Computed values

| compound | symmetry | case | theory | remark | result |
|---|---|---|---|---|---|
| MoWIr2Rh6Ni6 | I-42m | - | GGA-PBEsol | - | formation energy from the elements 0.0 eV/atom |
| Pt3CuAl6 | P3m1 | neutral Pt interstitial, 40-atom cell, from the pure elements | GGA-PBEsol | - | formation energy E_f -1.6 eV |
| AuCu4Zn4 | I4/mmm | In atom occupying a Zn lattice site (In_Zn), 1 of 12 replaced | r²SCAN | - | unit-cell parameter a 7.942 Å; c 3.834 Å; mean distance between the dopant and its 12 nearest neighbours 2.735 Å; ΔV/V (per-atom volumes) 2.376 % |
| Ga8P3As4Sb | Pm | neutral P-on-As antisite (P_As) (site 3 of 4), supercell size: 32 atoms | DD-r2SCANH | - | calculated largest spacing between adjacent energy levels near the Fermi level 1.179 eV; calculated electronic gap between occupied and empty levels 1.179 eV |
| Ti3WRu2 | P4/mmm | - | GGA-PBEsol | - | formation energy from the elements -0.5 eV/atom |
| LaTl2BiSe4 | P2/m | - | GGA-PBEsol | - | formation energy from the elements -0.9 eV/atom |
| Ti3GeN2 | P63/mmc | neutral Ge vacancy (V_Ge), supercell size: 48 atoms | r²SCAN | - | density of states N(E) averaged over approximately EF ± 0.4 eV 0.482 states/eV per atom |
| MgCdSi2P4 | I-4 | Ge atom occupying a Si lattice site (Ge_Si) (site 1 of 2), 1 of 8 replaced | PBEsol+D3(BJ) | - | calculated largest spacing between adjacent energy levels near the Fermi level 1.351 eV; calculated electronic gap between occupied and empty levels 1.351 eV |
| ilmenite NiTiO3 | R-3 | - | DFT-LDA | not the ground state | calculated largest spacing between adjacent energy levels near the Fermi level 0.590 eV; calculated electronic gap between occupied and empty levels 0.590 eV |
| BaTa2O6 | P-31m | - | GGA-PBEsol | - | K0 96 GPa |
| Zr8OsRu | P-1 | - | PET-OMAD-S (machine-learned potential) | - | Voigt–Reuss–Hill shear modulus 42.46 GPa; isotropic Young's modulus in the Voigt–Reuss–Hill (VRH) scheme 112.1 GPa; highest phonon frequency at q = 0 for the cell used in the calculation 209.8 1/cm; mixing enthalpy with respect to I4/m Zr4Ru and I4/m Zr4Os -0.652 meV/atom; Voigt-Reuss-Hill Poisson ratio ν_VRH 0.320; longitudinal sound velocity vl (polycrystalline) 4.348 km/s |
| Zr4CN3 | P4/mmm | (110) surface, 11.5 Å film | r²SCAN | - | vacuum work function 2.4 eV |
| dititanium carbide (Ti2C) | I41/amd | Pb atom occupying a Ti lattice site (Pb_Ti), 1 of 16 replaced | PET-MAD-S 1.6 (machine-learned potential) | - | substitution energy 3.2 eV |
| Au3Sn2Bi2 | C2/m | - | r²SCAN | - | unit-cell parameter a 12.85 Å; cell length b 4.370 Å; c 7.526 Å; mass density 11.35 g/cm3; average nearest-neighbor distance ⟨dNN⟩ 2.788 Å; angle between the a and c axes of the conventional cell 120.4 degrees |
| K2SBr5Cl | I4mm | - | GGA-PBEsol | - | electron band mass 0.32 m₀ |
| Sc6ZrS8 | Fm-3m | Cl atom occupying a S lattice site (Cl_S) (6-fold site), 1 of 32 replaced | GGA-PBEsol | doubtful | substitution energy 1.2 eV |